r2SCAN predicts that an In atom (bonded to 6 O at 2.12 to 2.32 Å) in InGaZnO4 quenched into the amorphous state at 270 K ps⁻¹ (defect-free, quenched sample 8) (remark: such values missed their lab check, which had only other elements; a learned potential made the glass; the sign means little, as η is near 1) has a quadrupole coupling constant C_Q of ¹¹⁵In of -87 MHz and an EFG asymmetry parameter η of 0.95.